DFT results

crystal & case & functional & remark & I_IR per cell (E ⊥ surface) [km/mol] \\
\hline
otherwise H-covered Si(110) & band of the scissor of SbH2 bonded to Si (one mode per cell) at the reacting site after the step SbH3(g) → SbH2* + H* (at two bonded surface atoms (bare Si and bare Si)), 1.3 nm² cell & GGA-PBEsol & not checked against measurements; the product may have lower forms & 3.8 \\